First-principles data

Task: estimate the LAK with a full core hole on r2SCAN geometries result for an O atom (neighbours Ga at 1.90 Å (which has 4 O), Zn at 1.95 Å (4 O), In at 2.18 Å (5 O), In at 2.36 Å (6 O); 2.63 Å from the defect) at an O vacancy (charge 0; the missing O was bonded to 1 In, 1 Ga and 2 Zn; nearest metals Ga at 1.5 Å, Zn at 1.5 Å, In at 2.2 Å, Zn at 2.5 Å and Zn at 3.6 Å) in amorphous InGaZnO4 (cooled at 3 K/ps) (1 eV broadening, energy scale calibrated to ZnO's measured peak) (remark: not checked against measurements; a learned potential made the glass).
Answer: peak cross-section of the O K-edge absorption (1st of 2 peaks) 0.94 Mb and peak cross-section of the O K-edge absorption (2nd of 2 peaks) 1.03 Mb

Q: What does LAK with a full core hole on r2SCAN geometries give for an O atom (neighbours Ga at 1.88 Å (which has 4 O), Ga at 1.95 Å (4 O), In at 2.19 Å (6 O), In at 2.58 Å (6 O)) in amorphous In-Ga-Zn oxide (In:Ga:Zn = 1:4:1) (defect-free, quenched sample 7, 1 eV broadening, energy scale calibrated to ZnO's measured peak) (remark: not checked against measurements; a learned potential made the glass)?
A: The peak cross-section of the O K-edge absorption (1st of 2 peaks) is 1.67 Mb and the peak cross-section of the O K-edge absorption (2nd of 2 peaks) is 0.81 Mb.